DFT results

Crystal; Symmetry; Case; Method; Remark; Result
Co₃Cu₅; No. 166; -; MACE-MPA-0 (machine-learned potential); -; volume 11.5 Å³/atom
MgTi4N5; Immm; (001) surface, 22.4 Å film; PBEsol; -; density of states within about 0.2 eV of the Fermi level 0.375 states/eV per atom
KLi2AcBi2; P-3m1; Cd substituting for Li, 1 in 8; rev-vdW-DF2; doubtful: it includes the strain energy of another functional's geometry; substitution energy 0.91 eV
Ca₂Ga₃Al; -; (010) thin film, about 9 Å thick (on the ordered crystal's own axes), with Zn for the outermost Al; HSE06; doubtful: this k-mesh is coarse for a metal; work function 3.80 eV
Ca2Rh3NiGa4; P-4m2; neutral Ga-on-Rh antisite (4-fold site), 30-atom cell, from the pure elements; r²SCAN; -; formation energy 1.33 eV
Mg₄SnGeO₈; No. 8; -; WC; doubtful: it includes the strain energy of another functional's geometry; formation energy -2.29 eV/atom
Cd₃S₂Te; No. 186; (101̄0) surface plane, 7.4 Å film; LDA; doubtful: it includes the strain energy of another functional's geometry; surface energy 0.34 J/m2
Heusler NbCo2Al; Fm-3m; (110) surface, 8.3 Å film; HSE06; doubtful: it includes the strain energy of another functional's geometry; surface energy 2.76 J/m2
SnGeO₃; No. 14; atomically thin sheet, 1 layer; HSE06; doubtful: it includes the strain energy of another functional's geometry; formation energy -1.48 eV/atom
In₂SnBr₂I₂; No. 12; -; r2SCAN+rVV10+SOC; -; mean electron effective mass 0.57 m_e
Ir₈Cu; No. 139; (1 0 0) surface plane, 8.1 Å film; HSE06; -; work function 4.62 eV
Al₂C; No. 164; -; vdW-DF3-opt2; -; density of states within about 0.4 eV of the Fermi level 0.157 states/eV per atom